DFT (PBEsol) run on orthorhombic ZnSiN2 (space group Pna21), -0.5% biaxial strain in the (001) plane finished: static relative permittivity = 9.6
DFT (PBEsol) run on Hf2N2O (space group I4/mmm, no. 139) finished: static relative permittivity = 12.5
PBEsol+D4 run on Rb6OTe2 (space group P-3m1, no. 164) finished: static relative permittivity = 9.5
r2SCAN meta-GGA run on HgCa2F6 (space group Immm, no. 71), (001) in-plane biaxial strain of -1.2% finished: static relative permittivity = 8.0
DFT (PBEsol) run on ordered Sr0.8Ba0.2S (space group I4/mmm, no. 139) finished: static relative permittivity = 12.6
SOGGA run on BiZnCsBr6 (space group P312, no. 149), at the lattice parameters of CsCdBiBr6 finished: static relative permittivity = 11.0
r2SCAN meta-GGA run on LaNa2O6I (space group R-3, no. 148), (11-20) in-plane biaxial strain of -1% finished: static relative permittivity = 14.4
DFT (PBEsol) run on Mg4CsPAs2 (space group P4/mmm, no. 123), at p = 4.5 GPa (remark: doubtful) finished: static relative permittivity = 12.3
DFT (PBEsol) run on SbInO3 (space group Pna21, no. 33) finished: static relative permittivity = 40.3
DFT (PBEsol) run on rubidium azide (RbN3) (space group P4/mmm, no. 123), at the lattice parameters of KN3 finished: static relative permittivity = 5.0
r2SCAN meta-GGA run on mercury(II) molybdate (HgMoO4) (space group C2/c, no. 15), (100) in-plane biaxial strain of -1.2% finished: static relative permittivity = 11.9
DFT (PBEsol) run on Cs2AgAuTiS4 (space group C222), at 2 GPa finished: static relative permittivity = 9.1
r2SCAN meta-GGA run on InIrHfMg (space group F-43m, no. 216) finished: static relative permittivity = 33.5
DFT (PBEsol) run on Bi2Ca2Ba (space group P-3m1, no. 164) (remark: doubtful) finished: static relative permittivity = 15.5
DFT (PBEsol) run on TiCu4Te4 (space group I-42m, no. 121), at p = 8 GPa (remark: doubtful) finished: static relative permittivity = 15.3
r2SCAN meta-GGA run on CdZnSSe (space group Cm, no. 8), (001) in-plane biaxial strain of +0.5% finished: static relative permittivity = 9.3
DFT (PBEsol) run on SrB2PtO6 (space group R-3, no. 148), +3% biaxial strain in (11-20), no Poisson relaxation finished: static relative permittivity = 9.8
DFT (PBEsol) run on calcium metavanadate (CaV2O6) (space group C2/m, no. 12) finished: static relative permittivity = 11.0 [experiment: static permittivity 10.2 (monoclinic, ceramic, microwave frequency, 95.5% dense)]
r2SCAN meta-GGA run on ordered In0.25Al0.75Sb (space group Pmm2, no. 25), +0.8% uniaxial deformation along [100] finished: static relative permittivity = 12.7
DFT (PBEsol) run on ordered In0.6Ga0.4P (space group I-4m2, no. 119) (remark: doubtful) finished: static relative permittivity = 13.9
DFT (PBEsol) run on In6CdSr3O12Te (space group R3m, no. 160) (remark: doubtful) finished: static relative permittivity = 9.8
DFT (PBEsol) run on ScPS2Se2 (space group C2, no. 5) (remark: doubtful) finished: static relative permittivity = 14.8
r2SCAN+D3(BJ) run on rubidium tellurite (Rb2TeO3) (space group P321, no. 150) finished: static relative permittivity = 6.5
r2SCAN meta-GGA run on AlIn3P3As (space group Amm2, no. 38) finished: static relative permittivity = 12.1